Calculated properties

crystal; symmetry; case; method; result
La3Bi2Te; Immm, no. 71; neutral Te monovacancy, tellurium-rich environment; r2SCAN+rVV10; ΔEf 4.8 eV
Ti3GeN2; P63/mmc, no. 194; -; DFT (r2SCAN); heat of formation -1.5 eV atom⁻¹